DFT results

HISS predicts that the (100) surface of Nb2MnSi2 (space group P4/mbm) (9.5 Å film) (remark: not the ground state; doubtful: it includes the strain energy of another functional's geometry) has a surface energy of 2.7 J/m².